r2SCAN+D3(BJ) run on Bi2Sb4SeTe8 (space group C2/m) finished: calculated band gap = 0.33 eV
MVS run on mercury sulfide (HgS) (space group Pmn21), (100) slab, 15.3 Å film finished: calculated band gap = 1.55 eV [experiment: bulk HgS (α (trigonal)): band gap = 2.0 eV]
HSE06 run on V-Ni-Ga compound V4NiGa (space group Cmmm), (100) slab, 5.9 Å film finished: calculated band gap = 0.00 eV
N12-SX run on Ge2Si3(110) surface (space group C2/c), 9.4 Å film, hydrogen-capped finished: calculated band gap = 2.09 eV